Calculated properties

## clean copper (111) versus OH-terminated amorphous SiO2 (4.1 OH/nm²), initial uptake of TaCl5 with no inhibitor, precursor at 10 Pa
transition-state theory on r2SCAN+rVV10 (no better than guessing on published processes) results
remark: this method missed its lab check on sticking probabilities; first steps on ideal surfaces, not a film's selectivity; one patch of a glass that a learned potential made; the slab has a lower form; this approach missed its lab check on selectivity
decadic logarithm of the uptake rate ratio r(Cu(111))/r(SiO2) at 250 °C: 0.0